First-principles data

La8Co2Si5 (P1) by DFT-r2SCAN → mass density 5.63 g/cm^3, formation energy with respect to competing phases 94 meV per atom, E_coh 4.81 eV/atom, DOS at the Fermi level 0.54 per eV per atom
AgHgOI (I2₁2₁2₁) by r2SCAN+D4 → mass density 7.52 g/cm^3
Na₃AuNb₂O₄ (R3̄m) by DFT-r2SCAN → mass density 6.84 g/cm^3, formation energy with respect to competing phases 52 meV per atom, E_coh 5.08 eV/atom, DOS at the Fermi level 0.06 per eV per atom
HfN (P6₃/mmc) by DFT-r2SCAN → mass density 13.75 g/cm^3, E_coh 7.49 eV/atom, DOS at the Fermi level 0.099 per eV per atom; vs lab value: HfN (NaCl type, Fm-3m): cohesive energy 7.99 eV per atom; HfN (cubic, Fm-3m): density 13.9 g/cm³
rhombohedral P by r2SCAN+rVV10 → mass density 3.26 g/cm^3, E_coh 3.49 eV/atom, DOS at the Fermi level 0.126 per eV per atom; vs lab value: P (phase not stated): cohesive energy 314.6 kJ/mol (enthalpy of atomization at 298 K); P (yellow (white) phosphorus, I-43m): density 1.82 g/cm³ (293 K)
W₂Be₁₀C₇ (R3̄m) by r2SCAN+rVV10 → mass density 6.41 g/cm^3, E_coh 6.01 eV/atom, DOS at the Fermi level 0.042 per eV per atom
YCoBN (P4/nmm) by DFT-PBE → mass density 6.32 g/cm^3, formation energy with respect to competing phases -39 meV per atom, E_coh 6.27 eV/atom, DOS at the Fermi level 0.27 per eV per atom
SiO₂ (I4/m) by DFT-r2SCAN → mass density 1.71 g/cm^3, formation energy with respect to competing phases 21 meV per atom, E_coh 6.45 eV/atom; vs lab value: SiO2 (phase not stated): density 2.65 g/cm³ (crystalline), cohesive energy 1864.9 kJ/mol, or 6.4428 eV per atom (298 K)
Sr₂HgGe (Fm3̄m) by DFT-r2SCAN → mass density 6.27 g/cm^3, formation energy with respect to competing phases 3 meV per atom, E_coh 2.63 eV/atom
ZrCu₄Zn (F4̄3m) by DFT-r2SCAN → mass density 8.39 g/cm^3, E_coh 3.97 eV/atom, DOS at the Fermi level 0.18 per eV per atom
Li₂CrN₂ (Ibam) by DFT-r2SCAN → mass density 3.04 g/cm^3, formation energy with respect to competing phases 85 meV per atom, E_coh 3.97 eV/atom
paraelectric hexagonal YGaO₃ by DFT-r2SCAN → mass density 5.55 g/cm^3, formation energy with respect to competing phases 56 meV per atom, E_coh 6.07 eV/atom
TlBaO₂Br (C2/m) by DFT-r2SCAN → mass density 6.20 g/cm^3, formation energy with respect to competing phases -14 meV per atom, E_coh 4.02 eV/atom
LiMg₂Sn (Fm3̄m) by DFT-r2SCAN → mass density 3.39 g/cm^3, formation energy with respect to competing phases 143 meV per atom, E_coh 2.22 eV/atom, DOS at the Fermi level 0.47 per eV per atom
NaCaAu (F4̄3m) by DFT-r2SCAN → mass density 5.03 g/cm^3, E_coh 2.63 eV/atom, DOS at the Fermi level 0.356 per eV per atom
BiAuSCl2 (Cmcm) by r2SCAN+rVV10 → mass density 7.06 g/cm^3, formation energy with respect to competing phases 67 meV per atom, E_coh 3.10 eV/atom
Ba2MnO4F2·H2O (P-421m) by r2SCAN+U → mass density 4.23 g/cm^3, formation energy with respect to competing phases 66 meV per atom
La₂MoO₆ (I4₁/acd) by DFT-r2SCAN → mass density 5.78 g/cm^3, formation energy with respect to competing phases -56 meV per atom, E_coh 6.57 eV/atom
Cu(NO₃)₂ (C2/c) by DFT-r2SCAN → mass density 2.30 g/cm^3, formation energy with respect to competing phases 32 meV per atom, E_coh 3.73 eV/atom
claudetite II (As₂O₃) (P2₁/c) by r2SCAN+D4 → mass density 4.02 g/cm^3, formation energy with respect to competing phases 10 meV per atom; vs lab value: density 4020 kg/m³ (monoclinic (claudetite II))
Na₂AgBi (Cmme) by r2SCAN+rVV10 → mass density 5.45 g/cm^3, E_coh 2.27 eV/atom
KMoCl₄ (Cmc2₁) by r2SCAN+U+rVV10 → mass density 2.87 g/cm^3
tetragonal BiOI by r2SCAN+rVV10 → mass density 7.94 g/cm^3, formation energy with respect to competing phases -45 meV per atom, E_coh 3.38 eV/atom; vs lab value: density 7.922 g/cm³ (tetragonal, 298 K)
KLiY₂Se₄ (Cmcm) by r2SCAN+rVV10 → mass density 4.34 g/cm^3, E_coh 4.74 eV/atom